Relaxed structures from a DFT study of Zr at the coincidence interface of Ru(0001) with Si-terminated 3C-SiC(111)

They can include metastable forms and reference structures, such as a clean host or a free molecule. Learned potentials proposed many of the starting structures, and made any amorphous part.

A slab (C36Ru84Si36Zr, net moment 5.1 μB), relaxed in r2SCAN with the first 30 atoms held:
157
Lattice="8.1126 4.6838 0 -8.1126 4.6838 0 0 0 35.72" pbc="T T F"
Si 0.049 0.054 14.022
Si -2.673 1.611 14.022
Si 2.736 1.611 14.022
Si -5.365 3.158 14.022
Si 0.044 3.159 14.022
Si 5.453 3.158 14.022
Si -2.655 4.737 14.022
Si 2.754 4.737 14.022
Si 0.032 6.295 14.022
C 0.943 1.608 14.496
C -1.761 6.291 14.496
C 3.647 6.291 14.496
C -1.761 3.169 14.671
C 3.648 3.169 14.671
C -4.466 4.73 14.707
C 0.943 4.73 14.707
C 6.351 4.73 14.707
C 0.943 7.853 14.671
Ru -1.768 1.61 16.535
Ru -5.817 3.943 16.535
Ru -0.408 3.943 16.535
Ru 5 3.943 16.535
Ru -3.108 3.953 16.535
Ru 2.301 3.953 16.535
Ru -4.472 6.295 16.535
Ru 0.937 6.294 16.535
Ru -0.404 8.637 16.535
Ru 0.943 1.608 16.589
Ru -1.761 6.291 16.589
Ru 3.647 6.291 16.589
Zr 0.96 1.58 4.637
Si 0.027 0.021 6.46
Si -2.643 1.606 6.499
Si 2.774 1.607 6.457
Si -5.386 3.204 6.484
Si 0.028 3.193 6.476
Si 5.446 3.175 6.516
Si -2.668 4.728 6.509
Si 2.737 4.711 6.498
Si 0.046 6.294 6.508
C 3.642 6.299 7.044
C 0.938 1.614 7.104
C -1.767 3.174 7.101
C 3.654 3.169 7.108
C -4.458 4.734 7.109
C 0.941 4.737 7.101
C 6.347 4.724 7.109
C -1.761 6.292 7.087
C 0.936 7.848 7.108
Si 0.944 1.606 8.971
Si -1.761 3.168 9.001
Si 3.648 3.17 9.004
Si -4.465 4.731 9.005
Si 0.944 4.729 9.002
Si 6.35 4.73 9.005
Si -1.762 6.292 8.997
Si 3.646 6.294 8.978
Si 0.942 7.853 9.004
C -0.853 1.608 9.606
C -3.567 3.163 9.604
C 1.842 3.163 9.606
C -6.271 4.734 9.608
C -0.862 4.733 9.608
C 4.543 4.738 9.606
C -3.559 6.293 9.612
C 1.85 6.292 9.605
C -0.862 7.849 9.612
Si -0.855 1.608 11.504
Si -3.567 3.163 11.505
Si 1.842 3.164 11.504
Si -6.271 4.734 11.504
Si -0.862 4.733 11.507
Si 4.545 4.736 11.505
Si -3.561 6.292 11.508
Si 1.851 6.291 11.505
Si -0.862 7.85 11.508
C 0.032 0.034 12.116
C -2.646 1.606 12.116
C 2.761 1.605 12.116
C -5.373 3.184 12.116
C 0.036 3.183 12.116
C 5.443 3.185 12.116
C -2.673 4.717 12.115
C 2.735 4.717 12.116
C 0.058 6.289 12.115
Ru -3.104 2.396 18.617
Ru -0.42 2.393 18.618
Ru 2.304 2.396 18.617
Ru -7.167 4.719 18.618
Ru -4.465 4.731 18.62
Ru -1.759 4.718 18.618
Ru 0.943 4.731 18.621
Ru 3.65 4.719 18.618
Ru 6.352 4.731 18.621
Ru -3.124 7.077 18.618
Ru -0.4 7.08 18.617
Ru 2.285 7.077 18.618
Ru -1.761 1.608 20.745
Ru -5.818 3.949 20.746
Ru -3.113 3.949 20.745
Ru -0.41 3.949 20.746
Ru 2.295 3.949 20.745
Ru 4.998 3.949 20.746
Ru -4.465 6.292 20.745
Ru 0.944 6.292 20.745
Ru -0.409 8.633 20.745
Ru 0.942 1.607 20.759
Ru -1.762 6.291 20.759
Ru 3.646 6.291 20.759
Ru -3.111 2.389 22.89
Ru -0.413 2.39 22.89
Ru 2.297 2.389 22.89
Ru -7.171 4.726 22.89
Ru -4.466 4.73 22.895
Ru -1.762 4.726 22.89
Ru 0.942 4.73 22.895
Ru 3.646 4.726 22.89
Ru 6.351 4.73 22.895
Ru -3.117 7.074 22.89
Ru -0.407 7.073 22.89
Ru 2.291 7.074 22.89
Ru -1.761 1.609 25.027
Ru 0.943 1.607 25.026
Ru -5.818 3.949 25.027
Ru -3.113 3.949 25.027
Ru -0.41 3.949 25.027
Ru 2.296 3.949 25.027
Ru 4.999 3.949 25.027
Ru -4.466 6.292 25.027
Ru -1.762 6.291 25.026
Ru 0.943 6.292 25.027
Ru 3.647 6.291 25.026
Ru -0.408 8.633 25.027
Ru -3.112 2.389 27.163
Ru -0.407 2.39 27.163
Ru 2.297 2.389 27.163
Ru -7.168 4.731 27.163
Ru -4.463 4.732 27.165
Ru -1.759 4.731 27.163
Ru 0.945 4.731 27.165
Ru 3.649 4.731 27.163
Ru 6.354 4.731 27.165
Ru -3.111 7.073 27.163
Ru -0.407 7.073 27.163
Ru 2.297 7.073 27.163
Ru -1.759 1.61 29.208
Ru 0.945 1.609 29.211
Ru -3.111 3.95 29.208
Ru 2.298 3.95 29.208
Ru -5.816 3.951 29.209
Ru -0.408 3.951 29.209
Ru 5.001 3.951 29.209
Ru -4.463 6.294 29.208
Ru -1.759 6.293 29.211
Ru 0.945 6.294 29.208
Ru 3.649 6.293 29.211
Ru -0.406 8.634 29.208

A slab (C36Ru84Si36Zr, net moment 2.9 μB), relaxed in r2SCAN with the first 30 atoms held:
157
Lattice="8.1126 4.6838 0 -8.1126 4.6838 0 0 0 35.72" pbc="T T F"
Si 0.049 0.054 14.022
Si -2.673 1.611 14.022
Si 2.736 1.611 14.022
Si -5.365 3.158 14.022
Si 0.044 3.159 14.022
Si 5.453 3.158 14.022
Si -2.655 4.737 14.022
Si 2.754 4.737 14.022
Si 0.032 6.295 14.022
C 0.943 1.608 14.496
C -1.761 6.291 14.496
C 3.647 6.291 14.496
C -1.761 3.169 14.671
C 3.648 3.169 14.671
C -4.466 4.73 14.707
C 0.943 4.73 14.707
C 6.351 4.73 14.707
C 0.943 7.853 14.671
Ru -1.768 1.61 16.535
Ru -5.817 3.943 16.535
Ru -0.408 3.943 16.535
Ru 5 3.943 16.535
Ru -3.108 3.953 16.535
Ru 2.301 3.953 16.535
Ru -4.472 6.295 16.535
Ru 0.937 6.294 16.535
Ru -0.404 8.637 16.535
Ru 0.943 1.608 16.589
Ru -1.761 6.291 16.589
Ru 3.647 6.291 16.589
Si 1.095 7.614 4.931
Zr -0.116 0.434 5.883
Si 0.03 3.136 6.358
Si -5.375 3.136 6.541
Si 5.471 3.183 6.532
Si -2.643 4.707 6.507
Si 2.741 4.715 6.478
Si 0.091 6.274 6.532
Si -2.67 1.624 6.584
Si 2.721 1.597 6.563
C -1.766 3.173 7.136
C 3.66 3.156 7.065
C -4.46 4.711 7.065
C 0.944 4.699 7.063
C -1.737 6.287 7.052
C 3.644 6.277 7.08
C 0.941 7.867 7.08
C 0.993 1.681 7.199
C 6.275 4.739 7.153
Si 0.946 1.609 9.019
Si -1.758 3.169 9.015
Si 3.646 3.169 8.997
Si -4.467 4.72 8.996
Si 0.945 4.714 8.977
Si 6.355 4.736 9.014
Si -1.75 6.29 8.981
Si 3.643 6.285 9.002
Si 0.929 7.882 8.957
C -0.856 1.61 9.629
C -3.57 3.16 9.614
C 1.85 3.171 9.624
C -6.267 4.729 9.612
C -0.857 4.735 9.604
C 4.542 4.732 9.617
C -3.555 6.287 9.587
C 1.835 6.299 9.581
C -0.861 7.85 9.6
Si -0.857 1.609 11.515
Si -3.569 3.164 11.51
Si 1.847 3.172 11.511
Si -6.269 4.728 11.506
Si -0.858 4.734 11.504
Si 4.542 4.732 11.511
Si -3.559 6.289 11.499
Si 1.843 6.295 11.492
Si -0.859 7.849 11.502
C 0.032 0.033 12.117
C -2.649 1.604 12.12
C 2.764 1.605 12.113
C -5.375 3.181 12.118
C 0.037 3.186 12.119
C 5.444 3.182 12.112
C -2.671 4.717 12.112
C 2.734 4.724 12.119
C 0.057 6.291 12.114
Ru -3.104 2.395 18.617
Ru -0.42 2.393 18.618
Ru 2.304 2.396 18.617
Ru -7.167 4.719 18.618
Ru -4.466 4.731 18.62
Ru -1.759 4.718 18.618
Ru 0.943 4.731 18.621
Ru 3.649 4.718 18.618
Ru 6.351 4.731 18.62
Ru -3.124 7.076 18.617
Ru -0.4 7.079 18.617
Ru 2.284 7.076 18.618
Ru -1.761 1.607 20.745
Ru -5.819 3.949 20.746
Ru -3.114 3.949 20.745
Ru -0.411 3.949 20.746
Ru 2.294 3.949 20.745
Ru 4.997 3.949 20.746
Ru -4.466 6.291 20.745
Ru 0.943 6.291 20.745
Ru -0.41 8.633 20.745
Ru 0.941 1.607 20.759
Ru -1.763 6.291 20.759
Ru 3.646 6.291 20.759
Ru -3.112 2.389 22.89
Ru -0.414 2.389 22.89
Ru 2.296 2.389 22.89
Ru -7.172 4.726 22.89
Ru -4.468 4.729 22.895
Ru -1.764 4.726 22.89
Ru 0.941 4.729 22.895
Ru 3.645 4.726 22.89
Ru 6.349 4.729 22.895
Ru -3.118 7.073 22.89
Ru -0.408 7.072 22.89
Ru 2.29 7.073 22.89
Ru -1.763 1.607 25.027
Ru 0.941 1.606 25.026
Ru -5.82 3.948 25.027
Ru -3.114 3.948 25.027
Ru -0.411 3.948 25.027
Ru 2.294 3.948 25.027
Ru 4.997 3.948 25.027
Ru -4.467 6.291 25.027
Ru -1.763 6.29 25.026
Ru 0.941 6.291 25.027
Ru 3.645 6.29 25.026
Ru -0.41 8.632 25.027
Ru -3.114 2.388 27.163
Ru -0.409 2.388 27.163
Ru 2.295 2.388 27.163
Ru -7.17 4.73 27.163
Ru -4.465 4.73 27.165
Ru -1.762 4.73 27.163
Ru 0.943 4.73 27.165
Ru 3.647 4.73 27.163
Ru 6.352 4.73 27.165
Ru -3.113 7.072 27.163
Ru -0.409 7.072 27.163
Ru 2.295 7.072 27.163
Ru -1.761 1.608 29.208
Ru 0.943 1.607 29.211
Ru -5.818 3.949 29.209
Ru -3.113 3.948 29.208
Ru -0.41 3.95 29.209
Ru 2.296 3.949 29.208
Ru 4.999 3.949 29.209
Ru -4.465 6.292 29.208
Ru -1.762 6.291 29.211
Ru 0.943 6.292 29.208
Ru 3.647 6.291 29.211
Ru -0.408 8.632 29.208
